First-principles data

When the reaction As-As + H2 → As-H + H-As of one molecule with one As-As bond in vitreous As$_{2}$Se$_{3}$ (at one 2.54 Å bond picked for a low transition state, with the attacked As bonded to 2 Se and 1 As, and the leaving As to 2 Se and 1 As at angles of 84° and 99° to the bond, at the transition state) is calculated with r2SCAN+rVV10 (remark: a learned potential made the glass; other bonds change too; the gap nearly closes, so one determinant may be unreliable), the Bader atomic charge Q of the attacked arsenic centre is 0.40 e, the net atomic charge of the leaving As from Bader analysis is 0.36 e, the net atomic charge of the molecule's attacking H from Bader analysis is -0.04 e and the Bader charge on the transferred H atom is -0.01 e.